V2PdSi2 (space group P4/mbm), -2.25% biaxial strain in the (001) plane, other dimensions held; PET-OMat-S (machine-learned potential); energy relative to the unstrained cell 18.81 meV/atom; mean in-plane stress, positive in tension -10.47 GPa
tetradymite-type Sb2SeTe2, +5.4% shear strain between [1-100] and [0001]; vdW-DF3-opt2; energy relative to the unstrained cell 5.881 meV/atom; shear stress 0.951 GPa